DFT-r2SCAN gives Li3S3Sb [#33] a refractive index n_a (E ∥ a) of 2.144, a refractive index for light polarized along the b axis of 2.244 and a n (E ∥ c) of 2.339.